{"formula": "Fe12ZnN4", "sg": "No. 204", "xc": "r2SCAN", "noncollinear stabilization energy relative to the most stable collinear configuration [meV per magnetic atom]": 0.0, "energy gain of noncollinear order at fixed geometry [meV per magnetic atom]": 0.0, "energy gain of noncoplanar order over the lowest coplanar or collinear state [meV per magnetic atom]": 0.0, "energy gain of the lowest magnetic state found (collinear or noncollinear) over the trial's own order [meV per magnetic atom]": 0.0, "net moment per magnetic atom from an unconstrained noncollinear calculation [μB]": 0.97, "magnetization allowing for noncollinear spins [T]": 0.73}